Formula & Case & Theory & Remark & Mean pre-modification ICOHP of the unbroken back bonds to Si for a lifted surface C atom that binds 2 added H [eV] & Mean ICOHP per surviving C–Si back bond on the modified surface (lifted surface C bonded to 2 of the added H atoms) [eV] \\
\hline
initially bare 4H-SiC(11-20), after adsorbing 14.9 HCl per nm² & 1.07 nm² cell & r2SCAN+rVV10 & a rebuilt layer, which a real surface needn't reach; from a provisional projection & -8.99 & -6.88 \\